Computed values

When tetragonal Cd4BeTe5 (I-4) is calculated with a fit to the RPA's screening (on r2SCAN's bands), the inverse range of the screening is 1.15 Å⁻¹.
When rock-salt scandium nitride (Fm-3m) is calculated with a fit to the RPA's screening (on r2SCAN's bands), the inverse range of the screening is 1.47 Å⁻¹.
When tetragonal BaInAlSe4 (P4/nbm) is calculated with a fit to the RPA's screening (on r2SCAN's bands), the inverse range of the screening is 1.16 Å⁻¹.
We ran a fit to the RPA's screening (on r2SCAN's bands) on tetragonal ZnBeTe2 (P-4m2) and found that its inverse range of the screening is 1.19 Å⁻¹.
We ran a fit to the RPA's screening (on r2SCAN's bands) on monoclinic La2(CN2)3 (C2/c) and found that its inverse range of the screening is 1.37 Å⁻¹.
When rhombohedral Y3IrO6 (R-3) is calculated with a fit to the RPA's screening (on r2SCAN's bands), the inverse range of the screening is 1.42 Å⁻¹.
We ran a fit to the RPA's screening (on r2SCAN's bands) on Cd2TiO4 (Pbam) and found that its inverse range of the screening is 1.43 Å⁻¹.
We ran a fit to the RPA's screening (on r2SCAN's bands) on MgHfO3 (R-3) and found that its inverse range of the screening is 1.45 Å⁻¹.
We ran a fit to the RPA's screening (on r2SCAN's bands) on Y2Si3O3N4 (P-421m) and found that its inverse range of the screening is 1.43 Å⁻¹.
When tetragonal NaInGeSe4 (I-4) is calculated with a fit to the RPA's screening (on r2SCAN's bands), the inverse range of the screening is 1.15 Å⁻¹.
We ran a fit to the RPA's screening (on r2SCAN's bands) on MgSiO3 (Pbcn) and found that its inverse range of the screening is 1.43 Å⁻¹.
We ran a fit to the RPA's screening (on r2SCAN's bands) on 2H-CuScO2 (P63/mmc) and found that its inverse range of the screening is 1.37 Å⁻¹.